Calculated properties

At the r2SCAN-D4//ωB97X-D3(BJ) level, the gas-phase dissociation SnMe(NH2)2 → Sn(NH2)2 + CH3 (remark: not checked against measurements) shows a bond dissociation energy at 0 K of 0.82 eV.
At the CCSD(T)//ωB97X-D3(BJ) level, SrS → Sr + S (gas phase) (remark: not checked against measurements) shows a bond dissociation energy at 0 K of 3.31 eV.
According to PBE0-D3(BJ)//ωB97X-D3(BJ), the reaction NbFCl(g) → NbCl(g) + F(g) (remark: not checked against measurements) has a bond dissociation energy at 0 K of 6.28 eV.
According to PBE0-D3(BJ)//ωB97X-D3(BJ), the gas-phase dissociation Hf(MeCp)Me(OMe) → HfMe(OMe) + MeCp (remark: not checked against measurements) has a bond dissociation energy at 0 K of 4.47 eV.